Calculated properties

BaGa2As2 in P21/c by WC (remark: doubtful: it includes the strain energy of another functional's geometry) -> formation energy -0.72 eV per atom